We ran optB86b-vdW on Zr2Ti3VC6 [P4/mmm, no. 123] and found that its DOS within ~0.4 eV of EF is 0.301 states/eV per atom.

When Zr2CoNi [P21/m, no. 11] is calculated with EAM (force field) (remark: doubtful: it relaxed to a cell whose proportions differ from the given one's by over 8%; without LO-TO splitting), the highest optical phonon frequency at Γ is 277 cm⁻¹.

We ran r²SCAN on Ti4PAsBiSb [P2/m, no. 10] and found that its lowest zone-center optical phonon frequency (negative if imaginary) is 67.24 cm⁻¹.

We ran PBEsol on Na2MnSnSTe3 [Cm] and found that its polycrystalline longitudinal elastic wave velocity vl is 2.663 km/s, its aggregate shear-wave velocity VS is 1.167 km/s and its Debye temperature ΘD from the average sound velocity is 126.6 K.

We ran HSE06 on CdZn3Se3Te [Cm, no. 8] and found that its V/N is 26.0 Å3/atom.

We ran PBEsol on NiAs-type NbS [P63/mmc, no. 194] (+3% biaxial strain parallel to (10-10)) and found that its calculated band-gap energy is 0.00 eV.

We ran BLYP on Mg5S3Se2 [Cm, no. 8] and found that its V/N is 25.8 Å3/atom.

When Hg3CdS2Se2 [Cmm2, no. 35] (at the lattice parameters of Hg3ZnS2Se2) is calculated with B1WC (remark: doubtful: the gap is so narrow that the bands may be crossed or inverted), the calculated minimum vertical band gap is 0.124 eV.

When MgCdCu [P4/nmm, no. 129] is calculated with r2SCAN+SOC, the DOS within ~0.2 eV of EF is 0.236 states/eV per atom.

We ran N12 on CuNiO2 [C2/m, no. 12] (-0.5% biaxial strain parallel to (001)) and found that its V/N is 9.2 Å3/atom.

We ran r2SCAN+SOC on Nb2GaP [R-3m] (on the lattice of Zr2GaP) and found that its DOS within ~0.2 eV of EF is 0.668 states/eV per atom and its avg. Fermi velocity vF is 3.716 10⁵ m/s.

When MgVPd2 [P4/mmm] is calculated with HSE06, the lowest zone-center optical phonon frequency (negative if imaginary) is 100.3 cm⁻¹.